Calculations on MoCl5 adsorbed on a full inhibitor layer of phenol (bound by phenol → C6H5O* + ½ H2; 2.6 per nm²), less one molecule per cell, on clean Mo(110) (1.54 nm² cell) with r²SCAN+rVV10 yield a shortest distance from the molecule's Mo to the surface's Mo of 2.63 Å, a shortest distance from the molecule's Cl to the surface's Mo of 2.45 Å, a height of the precursor's Mo above the undisturbed layer's top heavy atom of 0.0 Å and a net Bader charge of the adsorbed molecule of -1.72 e.